Computed values

Calculations on La(SO4)Cl in P21/c with HSE06 yield a high-frequency dielectric constant ε_∞ of 3.02, an index of refraction (n) of 1.74, an optical birefringence of 0.027, a reflectance in the transparent region below the gap of 0.073 and an electronic polarizability volume of 10.6 Å³ per formula unit.
With HSE06 with spin–orbit coupling, we obtain for holes in the valence band of trigonal AgInP₂Se₆ in P3̄1c a (PF/τ)_max (300 K) of 15 ×10¹⁰ W/(m K² s), a (PF/τ)_max (600 K) of 25 ×10¹⁰ W/(m K² s) and a (PF/τ)_max (900 K) of 29 ×10¹⁰ W/(m K² s).